DFT results

Within r2SCAN+rVV10//rev-vdW-DF2, the reaction SiH4* → SiH3* + H* on Ru(10-15) (remark: the same calculation in rev-vdW-DF2 missed its lab check; it probably has a faster way to split; no saddle, as the path falls straight to the products; a reactant or product has no intact minimum) is found to have a highest energy on the proposed pathway, relative to the vapour-phase reactant of -3.19 eV.

SiH₄* → SiH₃* + H* on Mo(110) precovered with 1.7 (CH₃)₃CN/nm² (A = 1.75 nm²) was studied in RPBE//rev-vdW-DF2 (remark: no saddle was found on the path; the top lies below the separated reactants or products), where its highest energy on the proposed pathway, relative to the vapour-phase reactant equals -1.90 eV.

Within optB88-vdW//rev-vdW-DF2, the reaction Cu(dmap)2* → Cu(dmap)* + dmap* on Al-terminated θ-CuAl2(001) precovered with 1.6 dmap per nm² (1.83 nm² cell, dmap: 1-dimethylamino-2-propoxide) (remark: the same calculation in rev-vdW-DF2 missed its lab check on clean surfaces' barriers; the surface itself rearranges; the layer rearranges into a higher form than its reference, and a lower one may exist; the barrier may be far too high, as the top wasn't joined to the reactant; no saddle, as the path falls straight to the products) is found to have a highest energy on the proposed pathway, relative to the vapour-phase reactant of -3.20 eV.

the surface reaction SiH₃OC(CH₃)(CHC(CH₃)(O))_ads → acac_ads + SiH₃_ads on Rh(111) (acac: acetylacetonate) was studied in optB88-vdW//rev-vdW-DF2 (remark: the same calculation in rev-vdW-DF2 missed its lab check; the barrier may be far too high, as the path may not begin at the reactant's lowest pose; it probably has a faster way to split; no saddle was found on the path; a reactant or product has no intact minimum; further bonds break past the saddle), where its highest energy on the proposed pathway, relative to the vapour-phase reactant equals -1.02 eV.

Al(CH₃)₃(ads) → Al(CH₃)₂(ads) + CH₃(ads) on NiAl(110) (Al/Ni termination, Al precoverage 12.8 nm⁻²) (A = 0.94 nm²) was studied in rev-vdW-DF2 (remark: this method missed its lab check on clean surfaces' barriers; no saddle, as the path falls straight to the products; a reactant or product has no intact minimum), where its highest energy on the proposed pathway, relative to the vapour-phase reactant equals -1.03 eV.